{"formula": "orthorhombic Ti2NbAl2 intermetallic", "sg": "No. 62", "xc": "DFT (r2SCAN)", "V/N [Å^3/atom]": 16.5}
{"formula": "orthorhombic NbV5AuSn intermetallic", "sg": "No. 25", "case": "double counting: fixed, bands: r2scan, kelvin: 600", "xc": "r²SCAN+DMFT at 600 K with a fixed double counting, paramagnetic", "paramagnetic DMFT band gap [eV]": 0.0, "largest long-lived local moment along one axis in paramagnetic DMFT [Bohr magnetons]": 0.55, "highest DMFT-calculated instantaneous local moment along the quantization axis [Bohr magnetons]": 1.97}
{"formula": "rhombohedral barium samarium oxide Ba3Sm4O9", "sg": "No. 146", "xc": "the free ion's multiplets", "theoretical free-ion effective moment per f ion at 300 K [Bohr magnetons]": 1.6}
{"formula": "monoclinic cerium vanadium oxide CeVO4", "sg": "No. 14", "xc": "DFT (r2SCAN)", "remark": "the magnetic order is undecided", "maximum magnetic moment on an individual atom [Bohr magnetons]": 0.53, "saturation magnetic polarisation Js [T]": 0.16, "energy gain of the FM state over the most stable alternative spin configuration [meV per magnetic atom]": 1}
{"formula": "tetragonal barium lanthanum manganese fluoride BaLaMnF7", "sg": "No. 107", "xc": "r²SCAN+U", "maximum magnetic moment on an individual atom [Bohr magnetons]": 4.53, "saturation magnetic polarisation Js [T]": 0.00, "energy gain of the FM state over the most stable alternative spin configuration [meV per magnetic atom]": -2}
{"formula": "tetragonal copper selenide Cu3Se2", "sg": "No. 113", "xc": "r²SCAN+rVV10", "remark": "the magnetic order is undecided", "maximum magnetic moment on an individual atom [Bohr magnetons]": 0.11, "saturation magnetic polarisation Js [T]": 0.07, "magnitude of the spin polarization at the Fermi level [%]": 22, "energy gain of the FM state over the most stable alternative spin configuration [meV per magnetic atom]": 1.3}
{"formula": "monoclinic sodium copper oxide Na2Cu3O4", "sg": "No. 12", "xc": "r²SCAN+U", "maximum magnetic moment on an individual atom [Bohr magnetons]": 0.62, "saturation magnetic polarisation Js [T]": 0.00, "energy gain of the FM state over the most stable alternative spin configuration [meV per magnetic atom]": -16}
{"formula": "hexagonal scandium niobium nitride ScNbN2", "sg": "No. 194", "case": "spin polarization neglected", "xc": "DFT (r2SCAN)", "V/N [Å^3/atom]": 10.8}
{"formula": "Cu3NiO5", "sg": "P-1", "xc": "r²SCAN+U", "ρ_calc [g/cc]": 5.91, "E_hull (compound itself excluded from the hull) [meV atom⁻¹]": 88, "total density of states (TDOS) at EF [per eV per atom]": 0.22}
{"formula": "triclinic MgScSbO5", "sg": "No. 2", "xc": "r²SCAN+rVV10", "V/N [Å^3/atom]": 11.3}
{"formula": "tetragonal cadmium beryllium telluride Cd3BeTe4", "sg": "No. 121", "case": "light: lamp, lifetime: 1, gap: HSE06, bands: semilocal", "xc": "AMSET (on r²SCAN's bands)", "μe in the photovoltaic cell [cm²/(V s)]": 418.6, "hole mobility (μh) of the cell's absorber [cm²/(V s)]": 49.4}
{"formula": "In2NbO5", "sg": "Pc", "xc": "DFT (r2SCAN)", "calculated minimum vertical gap between the valence and conduction bands [eV]": 1.54}